Crystal  Symmetry  Case  Method  Result
MgAg2GeTe4  I-42m  -  HISS  calculated occupied-unoccupied gap 1.076 eV
monoclinic ScTl2BiSe4  P2/m  Bi_Tl^0 defect (site 1 of 2), 32-atom cell  HSEsol  calculated occupied-unoccupied gap 0.276 eV; total spin moment per cell 0.000 μ_B; largest local spin magnetic moment μ_spin 0.000 μ_B
trigonal ordered Cd0.5Hg0.5S0.5Se0.5  P3m1  P_S defect (next to 4 Cd), 1 in 9  DFT-LDA  calculated occupied-unoccupied gap 0.000 eV
monoclinic In6GaAs7  Cm  Te_As defect (site 3 of 7), 1 in 21  HSE06 hybrid DFT  calculated occupied-unoccupied gap 0.000 eV